First-principles data

Compound & System & Functional & Remark & Result \\
\hline
stepped (000-1) surface of 4H-SiC (bilayer step height), all other surface sites capped by H & reaction F* + H* → HF(g) (recombinative desorption) at an atom of a step's edge and a top atom bonded to it (Si-F and C-H), 2.62 nm² cell & RPBE//r2SCAN+rVV10 & not checked against measurements & reaction energy to the separated products 3.74 eV; E_rxn, adsorbed final state, no desorption 3.61 eV; desorption energy of the gaseous product 0.14 eV \\
the reaction Rh(C2H4)2(acac)* → Rh(C2H4)2* + acac* on Rh(211) & acac: acetylacetonate & optB88-vdW//rev-vdW-DF2 & this method puts whole depositions too far uphill; a pose with a barely broken bond is lower & ΔE of reaction with adsorbates at infinite separation -1.34 eV \\
reaction Al(N(CH3)2)(CH3)* → Al(CH3)* + N(CH3)2* on Mo(321) & - & RPBE//rev-vdW-DF2 & this method puts whole depositions too far uphill & ΔE of reaction with adsorbates at infinite separation -0.76 eV \\
the reaction SiH3SiH2* → SiH3* + SiH2* on Sc/Si-terminated ScSi(010) (axes c < a < b) & - & RPBE//rev-vdW-DF2 & not checked against measurements; the program warned about an electronic state & ΔE of reaction with adsorbates at infinite separation -0.07 eV \\